Calculated properties

OH-terminated α-cristobalite SiO2(101) with 4.9 single Si-OH groups per nm², band of the C-C stretch of CH2 bonded to C and O (mixed with the rock of CH2 bonded to C and O; one mode per cell) at the reacting site after the step O-HfCl3* + glycol → O-HfCl2(OCH2CH2OH)* + HCl (earlier: HfCl4 binds at O-H and loses Cl as HCl), 1.6 nm² cell
functional: rev-vdW-DF2
remark: not checked against measurements; the product may have lower forms
IR intensity per cell with the field normal to the surface: 51 km/mol

m-HfO2(-111) surface without adsorbates, band of the Hf-F stretch of F bonded to Hf and Mo (mixed with the Hf-F stretch of F bonded to two Hf; the 3rd highest in wavenumber of 3 such; one mode per cell) at the reacting site after the step MoF6 → MoF5* + F*, 1.3 nm² cell
functional: GGA-PBEsol
remark: not checked against measurements; other bonds also changed, which the equation doesn't show; the product may have lower forms; less sure, as it couples to atoms that were held
IR intensity per cell with the field normal to the surface: 14 km/mol

clean Si(001)-2×1, band of the antisymmetric Si-C stretch of C bonded to four Si (mixed with the rock of SiH3 bonded to C; one mode per cell) at the reacting site after the step SiH4(g) → SiH3* + H* (at the two atoms of one dimer (bare Si and bare C)), 2.4 nm² cell
functional: rev-vdW-DF2
remark: not checked against measurements; another conformer than in r2SCAN+rVV10; the product may have lower forms
IR intensity per cell with the field normal to the surface: 0.0 km/mol

β-Si3N4(10-10) with 4.5 NH2/nm² and 4.5 NH/nm², band of the N-H stretch of hydrogen-bonded NH2 bonded to Hf and Si (one mode per cell) at the reacting site after the step N-H* + Hf(NMe2)4 → N-Hf(NMe2)3* + HNMe2, 1.3 nm² cell
functional: rev-vdW-DF2
remark: not checked against measurements; the product may have lower forms
IR intensity per cell with the field normal to the surface: 1.6 km/mol

amorphous InGaZnO4 with a surface OH density of 6.9 nm⁻², band of the antisymmetric deformation of CH3 bonded to N (4 modes per cell) at the reacting site before the step O-H* + O-SiMe2(NMe2)* → (O)2SiMe2* + HNMe2 (earlier: SiMe2(NMe2)2 binds at O-H and loses NMe2 as HNMe2), 1.2 nm² cell
functional: r²SCAN+rVV10
remark: not checked against measurements; one small patch, and a learned potential made the glass
IR intensity per cell with the field normal to the surface: 4.9 km/mol